{"compound": "orthorhombic ZnMg3SeS2Te", "space_group": "Pmm2, no. 25", "method": "GGA-PBEsol", "mean electron mass [electron masses]": 0.21}
{"compound": "rhombohedral MoVF6", "space_group": "R-3, no. 148", "system": "(10-10) surface plane, 4.5 Å film", "method": "LDA+U", "net moment [μB per atom]": 0.62}
{"compound": "tetragonal InBN2", "space_group": "I-42d, no. 122", "system": "(110) surface plane, 4.8 Å film", "method": "HSEsol", "remark": "doubtful: it includes the strain energy of another functional's geometry", "surface energy [J/m²]": 1.39}
{"compound": "hexagonal Sc4GaC2Bi", "space_group": "P-6m2, no. 187", "system": "(11-20) surface plane, 5.0 Å film", "method": "HSE06 hybrid DFT", "density of states within about 0.2 eV of the Fermi level [states/eV per atom]": 0.190}
{"compound": "tetragonal ZnMgS2", "space_group": "I-42d, no. 122", "system": "Mg_Zn^{0}, 32-atom cell", "method": "GW (G0W0 from r2SCAN)", "calculated widest gap near the Fermi level [eV]": 4.339, "calculated gap between filled and empty levels [eV]": 4.339}
{"compound": "orthorhombic W6V5Ta", "space_group": "Immm, no. 71", "system": "(001) surface plane, 19.6 Å film", "method": "SevenNet-l3i5 (machine-learned potential)", "surface energy [J/m²]": 3.36}
{"compound": "B2 cesium hydride", "system": "(110) surface plane, 7.9 Å film", "method": "r2SCAN+D3(BJ)", "remark": "doubtful: the cell, or its vacuum, may be too small for this result", "electron affinity [eV]": 0.41}
{"compound": "tetragonal WNaKO2F4", "space_group": "P4/nmm, no. 129", "system": "W_Na^{0}, 36-atom cell", "method": "HSE06 hybrid DFT", "remark": "doubtful", "calculated widest gap near the Fermi level [eV]": 1.362}